intermetallic TiMoAl4 (space group #38) | EAM (force field) (remark: doubtful: it relaxed to a cell whose proportions differ from the given one's by over 8%; without LO-TO splitting) | top zone-centre optical mode 277 cm⁻¹
InS (indium sulfide), ultrathin sheet, +1.5% equibiaxial in-plane strain | revPBE+D3(BJ) (remark: without LO-TO splitting) | top zone-centre optical mode 284 cm⁻¹